Calculated properties

cubic PbTiO3 (Pm-3m), started as Pm-3m | DFT-PBEsol | energy per atom referenced to the P4mm structure 16.01 meV per atom